With PBEsol ΔSCF on r2SCAN+rVV10 geometries, we obtain for a surface In atom (bonded to 5 O, and to F of the adsorbate; 0.8 Å below the adsorbate-free surface's top heavy atom; one of 2 alike) beside reacted F2 (split into 2 × F (on In)) on bare (111) surface of cubic bixbyite In₂O₃ (0.56 nm⁻² coverage) (remark: its lab check passed, but had no case like this; its calibration, in a metal, may not carry over; other products may be lower) an In 3d5/2 binding energy (referenced to the vacuum level of the adsorbate-free surface, calibrated to one measured line) of 449.27 eV. With r2SCAN ΔSCF on r2SCAN+rVV10 geometries, we obtain for a surface In atom (bonded to 3 P, and to In of the adsorbate; level with the adsorbate-free surface's top heavy atom) beside reacted InMe3 (split into C2H6In (on In and P) and CH3 (on P)) on pristine InP (110) facet (0.68 nm⁻² coverage) (remark: its lab check passed, but had no case like this; its calibration, in a metal, may not carry over; other products may be lower) an In 3d5/2 binding energy (referenced to the vacuum level of the adsorbate-free surface, calibrated to one measured line) of 448.67 eV.